Si2CGe (space group Pm)
functional: AM05
electronic density of states near the Fermi level (within about 0.4 eV): 0.116 states/eV per atom

rutile RuO2
functional: SOGGA
electronic density of states near the Fermi level (within about 0.4 eV): 0.681 states/eV per atom

W (space group Pm-3n), Ti substituting for W (14-fold site), 12.5% Ti
functional: rSCAN
electronic density of states near the Fermi level (within about 0.4 eV): 0.634 states/eV per atom

Ta4AlC3 (space group P63/mmc)
functional: vdW-DF3-opt2
electronic density of states near the Fermi level (within about 0.4 eV): 0.320 states/eV per atom